DFT results

Crystal  Case  Functional  Remark  Result
heavily doped InGaZnO4 (R3m) in which 3.1×10²¹ hafnium atoms per cm³ replace 25% of the zinc atoms  non-SOC calculation, crystal with distinct Ga and Zn layers, ordered array of charge-neutral dopants, undoped lattice constants from r2SCAN  LAK on r²SCAN geometries  not checked against measurements; the valence band edge is ill-defined  shift on doping of the fourth-lowest level into which the valence band edge splits -0.527 eV; spectral weight of the fourth-lowest level into which the valence band edge splits 31 %
hexagonal SiC (4H, P6₃mc) with 3.0×10²¹ N atoms/cm³ occupying 6.25% of the Si positions  neutral dopant in a periodic supercell, quasi-cubic site with 4 C neighbors, undoped r2SCAN lattice parameters, C_s site symmetry, without SOC  r²SCAN  not checked against measurements; another form is close in energy, and other methods may prefer it; the valence band edge is ill-defined  shift on doping of the fourth-lowest level into which the valence band edge splits (minority spin) 1.334 eV; spectral weight of the fourth-lowest level into which the valence band edge splits (minority spin) 17 %